DFT results

| formula | case | method | remark | E_B(Hf 4f7/2) (adsorbate-free surface E_vac = 0, calibrated to one experimental line) [eV] |
|---|---|---|---|---|
| HfO₂(1̄11) (monoclinic, hydroxylated, 2.3 terminal OH nm⁻² + 2.3 bridging OH nm⁻²) | surface Hf atom (bonded to 6 O, and to O of the adsorbate; 1.7 Å below the adsorbate-free surface's top heavy atom; one of 3 alike) beside intact adsorbed dicobalt hexacarbonyl tert-butylacetylene, adsorbed at a surface density of 0.76 × 10¹⁴ per cm² | HSE06 ΔSCF on r²SCAN+rVV10 geometries | its lab check passed, but had no case like this; its calibration, in a metal, may not carry over; less sure, as electrons probably drifted into a level that the hole pulls down; less sure for a transition metal in a compound | 21.64 |